[hybrid DFT (HSE06)] monoclinic C18H5 (space group No. 10), carriers: holes: largest-to-smallest valence-band hole mass ratio in the layer plane with the HSE06 hybrid functional = 453.1, smallest in-plane principal hole effective mass (HSE06) = 0.11 m0